Calculated properties

Q: What does PBE give for mercury(I) oxide in Pn-3m (same cell size and shape as Ag2O)?
A: The near-Fermi-level density of states (DOS, window half-width ≈ 0.2 eV) is 0.372 states/eV per atom.

Q: What does PBE give for AlGaZnO4 in R3m (+3% uniaxial strain along [11-20])?
A: The V/N is 11 A^3/atom.

Q: What does PBE give for W2TiVO8 in Pmmm (+1.5% biaxial strain in the (001) plane) (remark: doubtful)?
A: The V/N is 11 A^3/atom.

Task: estimate the LDA result for Ge2As2Te5 in P-3m1 (-1.2% (0001) biaxial strain) (remark: without LO-TO splitting).
Answer: highest phonon wavenumber at q = 0 (without LO–TO splitting) 201 cm-1

Task: estimate the PBE+SOC result for ordered Nb0.5Ta0.5Si in Pmmm.
Answer: theoretical band-gap energy 0.0 eV

Q: What does PBEsol give for ordered SnS1.25Se0.25Te0.5 in Cm (remark: doubtful: the average over energy may be far from the value at the Fermi level itself, and can even change the other way)?
A: The near-Fermi-level density of states (DOS, window half-width ≈ 0.4 eV) is 0.185 states/eV per atom.

Task: estimate the HSE06 result for an atomically thin sheet of ordered W0.5Mo0.5O3 (remark: doubtful).
Answer: VBM depth below vacuum 9.3 eV

Task: estimate the r2SCAN result for Mn2OTe in P3m1.
Answer: near-Fermi-level density of states (DOS, window half-width ≈ 0.2 eV) 0.456 states/eV per atom, average Fermi velocity 3.493 10⁵ m/s, spin polarization around the Fermi energy -35.18 % and maximum atom-resolved spin moment 4.354 μB